Simulation summary

ωB97M-V/SMD//B3LYP-D4 predicts that TS2 (In(OH)2(H2O)-PH2 + HBr, In–P cleavage, InP cluster model, aq.) (3 further explicit waters, etchant at 1 mol/L, its parts already together, a path on which the metal first binds the new group; at this point: 3 H transfers) has a In-P Wiberg bond order (bond to the leaving group) of 0.72, an intrinsic atomic orbital charge on the central In of 1.24 e and an intrinsic atomic orbital charge on the leaving P of -0.02 e.